Q: What does LDA give for the point defect Si_N (next to 4 In) in ordered In0.8Ga0.2N [I-4, no. 82] (1 in every 15 substituted)?
A: The M_tot per cell is 0.998 Bohr magnetons and the highest spin magnetic moment among all atomic sites is 0.372 Bohr magnetons.

Q: What does HSE06 give for As substituting for S (next to 2 Hg and 2 Zn) in Cd2Hg2ZnS5 [I-4m2] (20% As) (remark: doubtful)?
A: The M_tot per cell is 0.333 Bohr magnetons and the highest spin magnetic moment among all atomic sites is 0.154 Bohr magnetons.

Q: What does r²SCAN+D3(BJ) give for the point defect Si_S in CdI2-type HfS2 (1 in every 18 substituted) (remark: doubtful: the moment doesn't fit the electron count, so bands are partly filled on this k-mesh)?
A: The M_tot per cell is 1.75 Bohr magnetons and the highest spin magnetic moment among all atomic sites is 0.650 Bohr magnetons.

Q: What does PBEsol+D3(BJ) give for the point defect In_Zn (site 4 of 4) in Mg4Zn4S5Se3 [P3m1, no. 156] (1 in every 12 substituted) (remark: doubtful)?
A: The M_tot per cell is 0.038 Bohr magnetons and the highest spin magnetic moment among all atomic sites is 0.006 Bohr magnetons.

Task: estimate the r²SCAN result for the point defect V_Ag^0 in Ca2RuAgO6 [R3, no. 146] (periodic cell with 40 atoms).
Answer: M_tot per cell 3 Bohr magnetons and highest spin magnetic moment among all atomic sites 1.119 Bohr magnetons

Task: estimate the r²SCAN+rVV10 result for the point defect Mg_Cr^0 in MgCr2Te4 [Fd-3m, no. 227] (periodic cell with 28 atoms) (remark: doubtful: the moment doesn't fit the electron count, so bands are partly filled on this k-mesh).
Answer: M_tot per cell 20.33 Bohr magnetons and highest spin magnetic moment among all atomic sites 3.309 Bohr magnetons

Task: estimate the r²SCAN+D3(BJ)-ATM result for the point defect Be_Se in β-InSe (1 in every 16 substituted) (remark: doubtful).
Answer: M_tot per cell 0.188 Bohr magnetons and highest spin magnetic moment among all atomic sites 0.048 Bohr magnetons

Task: estimate the PBEsol result for Ge substituting for Ga (site 2 of 2) in In5Ga2P7 [R3m] (1 in 6) (remark: doubtful: it relaxed to a cell whose proportions differ from the given one's by over 8%).
Answer: M_tot per cell 0.375 Bohr magnetons and highest spin magnetic moment among all atomic sites 0.053 Bohr magnetons